Simulation summary

We ran r2SCAN+rVV10, averaged at 300 K on Zn2TeO5 [C2/c] and found that its average hole effective mass is 3.33 m_0.

We ran r2SCAN, averaged at 300 K, over all directions on hexagonal Li2O2 and found that its average hole effective mass is 3.79 m_0.

When Bi2Zr4O11 [C2/c] is calculated with r2SCAN, without spin-orbit coupling, averaged at 300 K, over all directions, the average hole effective mass is 3.41 m_0.

When cristobalite-type BAsO4 is calculated with r2SCAN+rVV10, averaged at 300 K, the average hole effective mass is 3.05 m_0.